Calculated properties

Compound, Symmetry, Case, Functional, Surface energy [J/m^2]
La2Ta2O5Se2, I4/mmm, "(101) surface, 8.0 Å film", PBEsol, 0.67
(110)-oriented CaPdBi surface, F4̄3m, 9.5 Å thick, PET-OMat-S (machine-learned potential), 0.61